Calculated properties

crystal, system, functional, max. atomic spin moment ms [μ_B]
GeBi2Te4, "Ti substituting for Bi (site 2 of 2) in a sheet, 1 in 8", PBE, 0.936